DFT results

## AuHf6As2 in P-62m, (10-10) facet, 6.4 Å film
GGA-PBEsol results
surface energy: 1.89 J/m²

## InCa3N3 in P63/m, neutral In monovacancy, 28-atom cell
r²SCAN results
total spin magnetic moment of the cell: 3 μ_B